First-principles data

LaAgGa2 in R-3m by vdW-DF2 → bulk resistivity × MFP, basal plane 16.49 10⁻¹⁶ Ω m², ρλ product along [001] 20.73 10⁻¹⁶ Ω m²